First-principles data

1. a Ge dangling bond (backed by two Ge and one O) near the interface of HfO2 on Ge(001), 0.4 Å into the Ge from interface 2, the lower (001) face of Ge against HfO2, total charge +1, reaction: Ge-H + H on an anion → bare Ge + H2: HSE06 (remark: one path at one site in one model; the bonds that change differ from those named; may include a change elsewhere in the stack; not checked against measurements) reactant-state energy measured from the separated neutral dangling bond, H2 in vacuum and a hole at the valence band maximum of germanium -2.16 eV, E_TS − [E(DB⁰) + E(H2, gas) + E(h⁺ at Ge VBM)] 0.15 eV
2. near-interface Ge dangling bond with three Ge back-bonds at GeO2/Ge(001), 0.9 Å into the Ge from interface 1, total charge +1, reaction: Ge-H + H on an anion → bare Ge + H2: HSE06 (remark: one path at one site in one model; not checked against measurements) reactant-state energy measured from the separated neutral dangling bond, H2 in vacuum and a hole at the valence band maximum of germanium -0.91 eV, final-state energy E_FS measured from the separated neutral dangling bond, gas-phase H2 and hole at the top of the Ge valence band 0.45 eV